First-principles data

harmonic transition-state theory on rev-vdW-DF2 run on N2H4(ads) → NH2NH(ads) + H(ads) on Mo(321) at a Cl precoverage of 7.2 nm⁻², simulation cell of 1.11 nm² in the surface plane (remark: this method missed its lab check on clean surfaces' barriers; any barrier to entering the layer is left out) finished: log10(reaction probability per collision from the gas) at 300 °C, site blocking by the layer ignored = 0.0
harmonic transition-state theory on rev-vdW-DF2 run on reaction chd* → cyclo[CH2CHCHCHCHCH]* + H* on Ru(0001) precovered with 1.9 (MeCp) per nm², 1.59 nm² cell, chd: 1,3-cyclohexadiene (remark: this method missed its lab check on clean surfaces' barriers; any barrier to entering the layer is left out; may be too fast, as any rise to the separated fragments isn't counted) finished: log10(reaction probability per collision from the gas) at 300 °C, site blocking by the layer ignored = 0.0
harmonic transition-state theory on optB88-vdW//rev-vdW-DF2 run on surface reaction Ir(acac)(CO)2* → Ir(CH3C(O)CC(CH3)O)(CO)2* + H* on the Ir(211) surface carrying 4.4 preadsorbed Al per square nanometre, 1.82 nm² cell, acac: acetylacetonate (remark: the same calculation in rev-vdW-DF2 missed its lab check on clean surfaces' barriers; only an estimate, as no saddle converged; may be too fast, as any rise to the separated fragments isn't counted) finished: log10 of the fraction of gas-phase collisions with the surface that lead to reaction at 300 °C = 0.0
harmonic transition-state theory on RPBE//rev-vdW-DF2 run on SiH3CH3* → CH3* + SiH3* on tetragonal MoSi2(112) (Si-terminated) with 5.6 I/nm² preadsorbed, simulation cell of 1.24 nm² in the surface plane (remark: the barrier may be far too high, as the path may not begin at the reactant's lowest pose; the surface itself rearranges; the layer rearranges into a higher form than its reference, and a lower one may exist; the search may have missed a lower arrangement of the layer) finished: log10(reaction probability per collision from the gas) at 300 °C, site blocking by the layer ignored = -34.7
harmonic transition-state theory on RPBE//rev-vdW-DF2 run on decomposition of surface-bound SiH2I2 to surface-bound SiHI2 and H on Si-terminated CoSi2(111) bearing an EtCp precoverage of 3.4 per nm², simulation cell of 1.49 nm² in the surface plane (remark: the layer has a lower arrangement that the search missed; the barrier may be too low, as DFT didn't follow the whole path) finished: log10(reaction probability per collision from the gas) at 300 °C, site blocking by the layer ignored = -26.6
harmonic transition-state theory on rev-vdW-DF2 run on AlI3(ads) → AlI2(ads) + I(ads) on iPr-amd-precovered (1.2 nm⁻²) Al/Ni-terminated NiAl(110), 1.64 nm² cell, iPr-amd: N,N'-diisopropylacetamidinate (remark: this method missed its lab check on clean surfaces' barriers; no saddle was found on the path; may be too fast, as any rise to the separated fragments isn't counted) finished: log10(reaction probability per collision from the gas) at 300 °C, site blocking by the layer ignored = 0.0
harmonic transition-state theory on optB88-vdW//rev-vdW-DF2 run on reaction Rh(C2H4)2(Cp)* → Rh(C2H4)2* + (Cp)* on Rh(111) precovered with 7.6 CO per nm², simulation cell of 1.57 nm² in the surface plane (remark: the same calculation in rev-vdW-DF2 missed its lab check on clean surfaces' barriers; any barrier to entering the layer is left out; DFT didn't follow the whole path; may be too fast, as any rise to the separated fragments isn't counted) finished: log10(reaction probability per collision from the gas) at 300 °C, site blocking by the layer ignored = 0.0
harmonic transition-state theory on RPBE//rev-vdW-DF2 run on reaction Cu(dmap)2* → Cu(CH3N(CH2)CH2CH(CH3)O)(dmap)* + H* on Al/Cu-terminated θ-CuAl2(101), dmap: 1-dimethylamino-2-propoxide (remark: it probably has a faster way to split) finished: log10 of the fraction of gas-phase collisions with the surface that lead to reaction at 300 °C = -5.9